At the HSE06 level, Lu₂HgF₈ (lutetium mercury fluoride) [C2/m] shows an E_form of -3.43 eV atom⁻¹.
At the r²SCAN level, IrIn₄I (iridium indium iodide) [P4/nbm] shows a density of 7.25 g/cc, a formation energy ΔEcp relative to the most competing phases of 214 meV/atom, a cohesive energy of 3.14 eV atom⁻¹ and a density of states at the Fermi energy of 0.41 per eV per atom.
According to r²SCAN, Na₃Os₄O₁₂ (sodium osmium oxide) [R3̄m] has an average volume per atom of 13.7 Å^3/atom.
At the HSE06 level, BaSrSbCl [Pnma] shows a theoretical band gap of 1.78 eV.